Simulation summary

Task: estimate the r²SCAN result for rhombohedral SrAg₃F₁₂ (space group R3̄c, rhombohedral).
Answer: Ag atomic magnetic moment μ(Ag) 0.06 μB

Task: estimate the r²SCAN result for Zr3C2N (space group I4/mmm).
Answer: absorption cross section per unit volume of a small sphere in water from 400 to 700 nm 14 μm²/μm³ and absorption cross section per unit volume of a small sphere in water from 700 to 1350 nm 14 μm²/μm³